DFT results

hybrid DFT (HSE06) predicts that WFeCoSi in F-43m (on the lattice of NbFeCoSi) (remark: without LO-TO splitting) has an ω_max(Γ) of 279 cm⁻¹.

DFT (LDA) predicts that BaMgPt2Zn in #119 has a density of states within about 0.2 eV of the Fermi energy of 0.349 states/eV per atom.

SOGGA predicts that B-type Y2O3 (applied [100]–[010] shear of +1.12%) has an E_strain of 0.512 meV/atom and a shear component of the stress tensor of 1.089 GPa.

DFT-PBEsol gives NiCu2 in P-62m a formation enthalpy of 0.07 eV/atom.